{"formula": "Si: the Si(001) surface with 2 F added, structure c254ed", "xc": "PBEsol", "energy change from the start [eV]": -0.19}